LDA predicts that AlBNP in P-6m2 (on the lattice of GaBNP) has a mean electron mass of 0.20 electron masses.
GGA-PBEsol gives Ga2AlAs3 in P3m1 (+2.4% biaxial strain in the (0001) plane) a mean electron mass of 0.04 electron masses.
PBE+D3(BJ) predicts that Hf2TiS6 in C2/m (+1% biaxial strain in the (001) plane) (remark: doubtful) has a mean electron mass of 0.70 electron masses.
r²SCAN predicts that K2SnCl6 in Fm-3m (+2.4% uniaxial strain along [110], other dimensions held) has a mean electron mass of 0.42 electron masses.
GGA-PBEsol gives an isolated sheet of WSSe (+3.2% biaxial strain in its plane) a mean electron mass of 0.31 electron masses.
GGA-PBE gives Ta3VO10 in Pm a mean electron mass of 0.71 electron masses.
optB86b-vdW gives monoclinic hafnium(IV) oxide in P2_1/c (-1.5% biaxial strain in the (100) plane) a mean electron mass of 1.57 electron masses.
optB88-vdW gives SrFe2HfO6 in R3 (+3% biaxial strain in the (0001) plane) (remark: doubtful) a mean electron mass of 4.52 electron masses.